Calculated properties

At the r²SCAN on r²SCAN+rVV10 geometries level, a Cl atom (bonded to Al, and to Al of the surface) of intact adsorbed AlMe2Cl on adsorbate-free Al(111) (adsorbate coverage of 0.91 per nm²) shows a net Bader charge of the chlorine atom in the ground state of -0.89 e, a net Bader charge of the core-ionized chlorine atom, core-hole charge included of -0.17 e and an increase in the adsorbate's Bader electron population with the core hole (an overestimate of the charge transfer) of 0.56.